compound & symmetry & case & functional & result \\
\hline
ordered Si2.5Ge0.5C2 & Cm & ε_[100] = -0.5%, uniaxial & PET-OMAD-S (machine-learned potential) & energy relative to the unstrained cell 0.313 meV/atom; uniaxial stress, positive in tension -1.761 GPa \\
S2SeSn3 & P-3m1 & shear strain of +5.4% between the [0001] and [1-100] directions & DFT-PBEsol & energy relative to the unstrained cell 12.21 meV/atom; shear stress 2.975 GPa \\